Calculated properties

La4Pd3O8 (I4/mmm), +1.6% (001) biaxial strain by DFT (PBEsol) -> density of states within about 0.4 eV of the Fermi energy 0.154 states/eV per atom, E_strain 9.217 meV/atom, mean biaxial stress (tension positive) 6.308 GPa
Nb4S7Se (Cm) by rev-vdW-DF2 -> density of states within about 0.4 eV of the Fermi energy 0.686 states/eV per atom
Au2InO4 (I41/a), keeping the Cu2InO4 lattice by DFT (PBEsol) -> density of states within about 0.4 eV of the Fermi energy 0.407 states/eV per atom
Hf2V3NbN6 (P-6m2), keeping the Hf2Ta3NbN6 lattice by hybrid DFT (HSE06) -> density of states within about 0.4 eV of the Fermi energy 0.283 states/eV per atom
TiCrSe2 (P-31m) by DFT (PBEsol) (remark: doubtful) -> density of states within about 0.4 eV of the Fermi energy 0.726 states/eV per atom, spin polarisation near the Fermi level -3.10 %, largest local spin magnetic moment μ_spin 3.056 μB
La3FeO (Pm-3m) by DFT (PBEsol) -> density of states within about 0.4 eV of the Fermi energy 1.319 states/eV per atom, spin polarisation near the Fermi level -24.37 %, ω_max(Γ) of the simulation cell 384.7 cm-1, largest local spin magnetic moment μ_spin 3.065 μB
ordered ReS0.5Te1.5 (P-3m1) by DFT (LDA) -> density of states within about 0.4 eV of the Fermi energy 0.862 states/eV per atom
TaCo2Cu (Immm) by hybrid DFT (HSE06) -> density of states within about 0.4 eV of the Fermi energy 0.211 states/eV per atom
Sc4ZrTi3In4 (C2/m) by DFT (PBEsol) -> density of states within about 0.4 eV of the Fermi energy 1.031 states/eV per atom, spin polarisation near the Fermi level 12.25 %, GH 45.85 GPa, Young's modulus (Voigt–Reuss–Hill average) 117.1 GPa, ω_max(Γ) of the simulation cell 243.9 cm-1, largest local spin magnetic moment μ_spin 1.201 μB
LaYSc2Au4Ga4 (C2/m) by DFT (PBEsol) -> density of states within about 0.4 eV of the Fermi energy 0.546 states/eV per atom, GH 50.97 GPa, Young's modulus (Voigt–Reuss–Hill average) 131.1 GPa, ω_max(Γ) of the simulation cell 242.7 cm-1, mixing enthalpy with respect to P-3m1 YScAu2Ga2 and P-3m1 LaScAu2Ga2 9.509 meV/atom, Hill-averaged Poisson ratio 0.286
La6InAgZn4 (I4/mmm), +2.4% uniaxial strain along [001] by DFT (PBEsol) -> density of states within about 0.4 eV of the Fermi energy 0.962 states/eV per atom, E_strain 1.362 meV/atom, uniaxial tensile stress (negative in compression) 0.702 GPa
PtSeTe (P21/m) by optB88-vdW -> density of states within about 0.4 eV of the Fermi energy 0.370 states/eV per atom